An O atom (bonded to 1 In and 3 Zn; 3.33 Å from the defect) at interstitial H (charge -1; as a hydroxyl; nearest metals Zn at 2.5 Å, Zn at 2.6 Å, Zn at 2.7 Å, In at 2.9 Å and Zn at 3.2 Å) in amorphous In-Zn oxide (In:Zn = 1:1) was studied in LAK on r2SCAN geometries (remark: such values missed their lab check; a learned potential made the glass; it may ionize in a larger cell; metals trap two of the electrons, and in HSE06 such forms are almost never as stable as charge +1), where its ¹⁷O quadrupole coupling constant (C_Q) equals -1.55 MHz.
Within DFT (r2SCAN), a Zn atom (neighbours O at 1.85, 1.90 and 1.95 Å; nearest metal Ga at 2.85 Å; 2.48 Å from the defect) at an O vacancy (charge +2; the missing O was bonded to 2 Ga and 1 Zn; nearest metals Ga at 1.9 Å, Ga at 2.1 Å, Zn at 2.5 Å, Ga at 3.4 Å and Ga at 3.5 Å) in amorphous Ga-Zn-O with Ga:Zn = 2:1 (remark: such values missed their lab check; a learned potential made the glass) is found to have a ⁶⁷Zn NMR quadrupolar coupling parameter C_Q of 47.3 MHz and an electric-field-gradient (EFG) asymmetry η of 0.66.
The reaction Si-O + CH3OH → Si-OCH3 + H-O of one molecule with one Si-O bond in OSG (SiCOH) with one methyl group per three Si atoms (modeled as Si30C10O55H30) (at one 1.6 Å bond picked as typical, with the attacked Si bonded to 4 O, and the leaving O to 2 Si at an angle of 147° to the bond) was studied in PBE0-D3(BJ) on r2SCAN+rVV10 geometries (remark: barely checked against measurements; the glass is a bond-switching model; probably about 0.2 eV too low, to judge by coupled cluster on molecules; leaves out any barrier to the bond's final parting), where its saddle-point energy (isolated molecule + pristine glass taken as zero) equals 1.81 eV and its transition-state energy above the molecule's lowest state beside the bond equals 2.09 eV.
MgZnO2 (Pmc21) with Nb on 6.25% of the Mg sites (1.3×10²¹ cm⁻³) (ordered alloy, periodic array of neutral dopants, at the undoped r2SCAN lattice, no spin-orbit coupling) was studied in TASK on r2SCAN geometries (remark: not checked against measurements), where its doping-induced valence band edge shift (aligned at the host cores) equals -0.055 eV, its Bloch spectral weight of the VB edge equals 93 %, its fraction of the valence band edge state on niobium equals 0.3 %, its VB edge exchange splitting (minority spin minus majority spin) equals 0.007 eV, its CBM shift upon doping, with host-core alignment equals -0.152 eV and its spectral weight retained by the conduction band edge equals 95 %.
A free-standing 3.01 nm thick (111) film of TiAl (space group P4/mmm) (indices of the four-atom cell, 13 atomic layers, 300 K, current along [11-2]) was studied in DFT (r2SCAN) (remark: not checked against measurements; magnetic here, unlike the bulk, perhaps spuriously; functionals differ widely on its moments), where its ballistic-limit G/W (chemical potential shift Δμ = -0.2 eV) equals 17.7 G₀/nm, its ballistic-limit G/W (chemical potential shift Δμ = -0.1 eV) equals 17.8 G₀/nm, its ballistic-limit G/W (chemical potential shift Δμ = +0.1 eV) equals 18.6 G₀/nm and its ballistic-limit G/W (chemical potential shift Δμ = +0.2 eV) equals 19.4 G₀/nm.
H adsorbed on clean Ru(10-10), coverage 17.4 nm⁻² (0.92 nm² cell) was studied in r2SCAN+rVV10 (remark: r2SCAN+rVV10's magnetism here may be an artefact), where its average Bader charge on added H atoms coordinated to 3 Ru equals -0.22 e and its r(H-Ru), average bond length for added H atoms bonded to 3 Ru equals 1.882 angstrom.
Within HSE06 on r2SCAN geometries, a Zn atom (bonded to 4 O at 1.97 to 2.02 Å) in amorphous multicomponent oxide with In, Ga and Zn cations in a mole ratio of 4:1:1 (defect-free, quenched sample 5) (remark: such values missed their lab check; a learned potential made the glass) is found to have a ⁶⁷Zn NMR quadrupolar coupling parameter C_Q of 9.1 MHz.
The reaction Sn* + F* + CH3COOH(g) → Sn(CH3COO)* + HF(g) at a top Sn atom (originally bonded to 6 F) on SnF4(001) surface (1.65 nm² cell) was studied in r2SCAN+rVV10 (remark: not checked against measurements), where its ligand uptake energy (negative = exothermic) equals -0.25 eV.
Within r2SCAN on PBEsol geometries, Ti30Si45O25 in the amorphous state (melt-quenched) (remark: its elements have begun to separate, so it may depend on the cell's size; a learned potential made the glass) is found to have a total DOS per atom at the Fermi energy of 0.40 states/(eV atom).
Within PBEsol on r2SCAN geometries, dissolved Y in ZrC (space group Fm-3m) (rich limits set by the pure elements or spontaneous vacancies, ignoring other compounds) (remark: the same calculation in r2SCAN missed its lab check; this route is in doubt) is found to have a Zr-rich equilibrium activation enthalpy of diffusion via V_Zr, with its most stable site as the zero of energy of 11.73 eV and an equilibrium activation energy Q for diffusion via Zr vacancies in the C-rich limit, measured from its lowest-energy site of 10.76 eV.
Within HSE06-D3(BJ) on r2SCAN+rVV10 geometries, a lone Cl atom on free-standing 2D h-BN with a 6-atom ring vacancy, the pore rim of 6 atoms each carrying one H (remark: barely checked against measurements) is found to have an Eb (most stable site, vs. free atom, positive when bound) of 0.51 eV, an adsorption energy vs ½ Cl2 at the lowest-energy site of 0.80 eV and a deepest-site energy referenced to an adatom on the defect-free sheet of -0.01 eV.
The Y-Y pair (Y_{La}–Y_{La}) in A-La2O3 (charge +1, spin 1/2, about Cs symmetry, nucleus: La with 7 O at 2.33 to 2.93 Å, 2.93 Å from the atom with the most spin) was studied in hybrid DFT (HSE06) (remark: the isotropic part lacks core polarization), where its ¹³⁹La A-tensor principal component (smallest in magnitude) equals 3.07 MHz, its intermediate-magnitude principal value of the ¹³⁹La hyperfine tensor equals -3.65 MHz and its ¹³⁹La A-tensor principal component (largest in magnitude) equals -3.91 MHz.